Computed values

According to rev-vdW-DF2, Cp adsorbed on Si-terminated C54-TiSi2(111) (remark: the surface itself rearranges) has a nearest surface Ti distance from adsorbate C of 2.35 Å and a largest C-C bond length inside the adsorbate of 1.43 Å.
At the rev-vdW-DF2 level, GaEt3 adsorbed on bare Ti(0001) (adsorbed without dissociation, 0.84/nm²) (remark: the program warned about an electronic state; at best metastable, as a reacted form is lower in r2SCAN+rVV10) shows a minimum C-Ti distance between adsorbate C and surface Ti of 2.08 Å.